Crystal & Symmetry & Functional & B$_0$ [GPa] \\
\hline
NaLiZnSe2 & C2/m, monoclinic & SevenNet-0 (machine-learned potential) & 22 \\
Nb$_4$CoIr$_3$Pb$_4$ & P$\bar{4}$3m & r²SCAN & 166 \\
PdTl$_2$F$_6$ & P$\bar{3}$m1 & LDA & 46 \\
Y$_2$Hf$_2$Ir$_3$ & R$\bar{3}$m & GGA-PBEsol & 121 \\
Fe$_3$Co$_3$NiPt & C2/m & EAM (force field) & 166 \\
Cu$_2$HgIn$_2$S$_5$ & Cm & MACE-MPA-0 (machine-learned potential) & 58 \\
AlIn4As2Sb3 & Cm & PET-MAD-S 1.6+D3(BJ) (machine-learned potential) & 51 \\
Hf$_2$ZrCo$_4$Si$_4$ & Immm & MACE-MPA-0 (machine-learned potential) & 198 \\